First-principles data

Within r2SCAN meta-GGA, Ti3IrO (Cmcm) is found to have a Vzz at the O nucleus of -0.83 ×10²¹ V/m², a ηQ(O) of 0.12, a magnitude of CQ(O) of 0.514 MHz and a highest pure quadrupole resonance frequency of oxygen of 0.154 MHz.

tetragonal V5Cr4 (I4/mmm, #139) was studied in r2SCAN meta-GGA, where its Vzz at the Cr nucleus equals 0.40 ×10²¹ V/m², its ηQ(Cr) equals 0.72, its magnitude of CQ(Cr) equals 1.46 MHz and its highest pure quadrupole resonance frequency of chromium equals 0.789 MHz.

Within r2SCAN meta-GGA, LaCoAg (C2/m) is found to have a Vzz at the La nucleus of 4.54 ×10²¹ V/m², a ηQ(La) of 0.34, a magnitude of CQ(La) of 22.6 MHz, a highest pure quadrupole resonance frequency of lanthanum of 4.79 MHz, a Vzz at the Co nucleus of 4.98 ×10²¹ V/m² and a ηQ(Co) of 0.63.

Within r2SCAN+rVV10, cubic Cs2AgCmBr6 (Fm-3m, #225) is found to have a Vzz at the Cs nucleus of 0.00 ×10²¹ V/m², a Vzz at the Ag nucleus of 0.00 ×10²¹ V/m², an electric field gradient Vzz at Cm of 0.00 ×10²¹ V/m², a Vzz at the Br nucleus of 12.0 ×10²¹ V/m², a ηQ(Br) of 0.00 and a magnitude of CQ(Br) of 89.9 MHz.